Crystal, Symmetry, Case, Theory, Remark, Result
beta-Ga2O3, "C2/m, No. 12", "substitutional iron impurity at the gallium site (Fe_Ga), charge +1, spin 2, on the Ga site with 6 O at a mean 2.00 Å, about C1 symmetry, nucleus: O with 2 Ga at 1.84 to 1.94 Å and 1 Fe at 1.96 Å, 1.96 Å from the atom with the most spin", r2SCAN on HSE06 geometries, the ground state is unsure; in a test radical the isotropic part was over 25% off the all-electron value, ¹⁷O isotropic hyperfine coupling constant -23.9 MHz; anisotropic part b of the ¹⁷O hyperfine interaction (A∥ = a_iso + 2b) -4.15 MHz
low quartz (SiO2), -, "substitutional rhenium impurity at the silicon site (Re_Si), charge -1, spin 2, about C2 symmetry, nucleus: O with 1 Si at 1.58 Å and 1 Re at 1.97 Å, 1.97 Å from the atom with the most spin, mean of 2 alike", PBEsol on HSE06 geometries, the ground state is unsure, ¹⁷O isotropic hyperfine coupling constant -4.14 MHz; anisotropic part b of the ¹⁷O hyperfine interaction (A∥ = a_iso + 2b) 2.61 MHz; ¹⁷O NQCC -3.55 MHz; spin density integrated over the atom's Voronoi cell 0.200 electrons
hexagonal La2O3, "P-3m1, No. 164", "oxygen monovacancy (V_O), charge +1, spin 1/2, on the O site with 6 La at a mean 2.73 Å, about D3d symmetry, nucleus: O with 4 La at 2.30 to 2.45 Å, 2.3 Å from the atom with the most spin, mean of 6 alike", HSE06, -, ¹⁷O isotropic hyperfine coupling constant -4.22 MHz; anisotropic part b of the ¹⁷O hyperfine interaction (A∥ = a_iso + 2b) -0.64 MHz; ¹⁷O NQCC -0.50 MHz; η 0.04; spin density integrated over the atom's Voronoi cell 0.005 electrons; local p-channel spin population (PAW-sphere projection) 0.003 electrons
alpha-quartz GeO2, P3121, "vacancy of O next to a vacancy of O, charge +1, spin 1/2, about C1 symmetry, nucleus: O with 2 Ge at 1.73 to 1.78 Å, 1.78 Å from the atom with the most spin, the higher in isotropic coupling's size of 2 such", DD-PBE0 on HSE06 geometries, this charge is never the stable one, ¹⁷O isotropic hyperfine coupling constant -71.8 MHz; anisotropic part b of the ¹⁷O hyperfine interaction (A∥ = a_iso + 2b) -8.37 MHz; ¹⁷O NQCC -7.60 MHz; spin density integrated over the atom's Voronoi cell 0.051 electrons
monoclinic HfO2, P21/c, "Cu on Hf's site, charge +1, spin 1, about C1 symmetry, nucleus: O with 2 Hf at 2.06 to 2.09 Å and 1 O at 2.30 Å, 2.71 Å from the atom with the most spin", DD-PBE0 on HSE06 geometries, "a lower, rearranged state exists; the ground state is unsure", ¹⁷O isotropic hyperfine coupling constant -21.8 MHz; anisotropic part b of the ¹⁷O hyperfine interaction (A∥ = a_iso + 2b) -56.6 MHz; ¹⁷O NQCC -12.2 MHz; spin density integrated over the atom's Voronoi cell 0.731 electrons
indium gallium zinc oxide InGaZnO4, "P2/m, No. 10", "gallium monovacancy complexed with a substitutional tungsten impurity at the indium site (V_Ga–W_In), Ga and Zn ordered in rows, charge +1, spin 1/2, on the In site with 6 O at a mean 2.19 Å, about C1 symmetry, nucleus: O with 2 Ga at 1.90 to 1.91 Å and 1 Zn at 2.00 Å, 2.61 Å from the atom with the most spin", PBEsol on HSE06 geometries, not fully relaxed, ¹⁷O isotropic hyperfine coupling constant -1.95 MHz; anisotropic part b of the ¹⁷O hyperfine interaction (A∥ = a_iso + 2b) -7.89 MHz; ¹⁷O NQCC 4.34 MHz; spin density integrated over the atom's Voronoi cell 0.046 electrons
tetragonal SrTiO3, -, "titanium monovacancy (V_Ti), charge -3, spin 1/2, about C1 symmetry, nucleus: O with 2 Ti at 1.90 to 2.06 Å and 3 Sr at 2.68 to 2.83 Å, 5.12 Å from the atom with the most spin", r2SCAN on HSE06 geometries, this charge is never the stable one; some of the distortion may be the host's own; in a test radical the isotropic part was over 25% off the all-electron value, ¹⁷O isotropic hyperfine coupling constant -5.16 MHz; anisotropic part b of the ¹⁷O hyperfine interaction (A∥ = a_iso + 2b) -4.41 MHz
corundum (Al2O3), -, "aluminum monovacancy (V_Al), charge -2, spin 1/2, about C1 symmetry, nucleus: O with 3 Al at 1.87 to 1.99 Å, with the most spin", r2SCAN on HSE06 geometries, in a test radical the isotropic part was over 25% off the all-electron value, ¹⁷O isotropic hyperfine coupling constant -91.4 MHz; anisotropic part b of the ¹⁷O hyperfine interaction (A∥ = a_iso + 2b) -109 MHz
ordered Hf0.5Zr0.5O2, "Pc, No. 7", "substitutional silicon impurity at the hafnium site (Si_Hf), polar orthorhombic phase, Hf and Zr in alternate (001) planes, charge -1, spin 1/2, about C1 symmetry, nucleus: O with 2 Zr at 2.06 to 2.14 Å and 1 Hf at 2.09 Å, 2.8 Å from the atom with the most spin", r2SCAN on HSE06 geometries, in a test radical the isotropic part was over 25% off the all-electron value, ¹⁷O isotropic hyperfine coupling constant -27.1 MHz; anisotropic part b of the ¹⁷O hyperfine interaction (A∥ = a_iso + 2b) -3.55 MHz
4H-SiC, "P63mc, No. 186", "substitutional oxygen impurity at the carbon site complexed with a substitutional oxygen impurity at the carbon site (O_C–O_C), 4H polytype, charge +1, spin 1/2, on the hexagonal site of C and the hexagonal site of C, about C1 symmetry, nucleus: O with 3 Si at 1.81 to 1.87 Å, part of the defect, 3.91 Å from the atom with the most spin", HSE06, this charge is never the stable one, ¹⁷O isotropic hyperfine coupling constant -0.51 MHz; anisotropic part b of the ¹⁷O hyperfine interaction (A∥ = a_iso + 2b) -0.61 MHz; ¹⁷O NQCC 6.69 MHz; η 0.05; spin density integrated over the atom's Voronoi cell 0.005 electrons; local p-channel spin population (PAW-sphere projection) 0.003 electrons
sinoite (Si2N2O), -, "silicon monovacancy (V_Si), charge -1, spin 1/2, about C1 symmetry, nucleus: O with 2 Si at 1.63 Å, 2.59 Å from the atom with the most spin", DD-PBE0 on HSE06 geometries, this charge is never the stable one, ¹⁷O isotropic hyperfine coupling constant -10.6 MHz; anisotropic part b of the ¹⁷O hyperfine interaction (A∥ = a_iso + 2b) -7.77 MHz; ¹⁷O NQCC -5.33 MHz; spin density integrated over the atom's Voronoi cell 0.041 electrons
magnesium oxide MgO, -, "substitutional phosphorus impurity at the oxygen site (P_O), charge 0, spin 1/2, about D3d symmetry, nucleus: O with 6 Mg at 2.06 to 2.15 Å, 3.08 Å from the atom with the most spin, mean of 6 alike", DD-PBE0 on HSE06 geometries, -, ¹⁷O isotropic hyperfine coupling constant 2.39 MHz; anisotropic part b of the ¹⁷O hyperfine interaction (A∥ = a_iso + 2b) -0.08 MHz; ¹⁷O NQCC 1.17 MHz; spin density integrated over the atom's Voronoi cell -0.002 electrons
zinc oxide ZnO, -, "zinc monovacancy complexed with a substitutional tin impurity at the zinc site (V_Zn–Sn_Zn), charge +2, spin 1, about Cs symmetry, nucleus: O with 4 Zn at 1.95 to 1.99 Å, 3.02 Å from the atom with the most spin, mean of 2 alike", r2SCAN on HSE06 geometries, in a test radical the isotropic part was over 25% off the all-electron value, ¹⁷O isotropic hyperfine coupling constant -2.35 MHz; anisotropic part b of the ¹⁷O hyperfine interaction (A∥ = a_iso + 2b) -3.67 MHz
wurtzite AlN, P63mc, "O on N's site, charge 0, spin 1/2, about Cs symmetry, nucleus: O with 4 Al at 1.85 to 2.03 Å, part of the defect, 2.03 Å from the atom with the most spin", PBEsol on HSE06 geometries, this charge is never the stable one, ¹⁷O isotropic hyperfine coupling constant -245 MHz; anisotropic part b of the ¹⁷O hyperfine interaction (A∥ = a_iso + 2b) -7.52 MHz; ¹⁷O NQCC -0.58 MHz; spin density integrated over the atom's Voronoi cell 0.097 electrons
bixbyite In2O3, Ia-3, "Co on In's site, charge +1, spin 1/2, on the In site with 6 O at a mean 2.18 Å, about S6 symmetry, nucleus: O with 4 In at 2.11 to 2.24 Å, 4.02 Å from the atom with the most spin, mean of 6 alike", r2SCAN on HSE06 geometries, in a test radical the isotropic part was over 25% off the all-electron value, ¹⁷O isotropic hyperfine coupling constant -0.99 MHz; anisotropic part b of the ¹⁷O hyperfine interaction (A∥ = a_iso + 2b) -0.56 MHz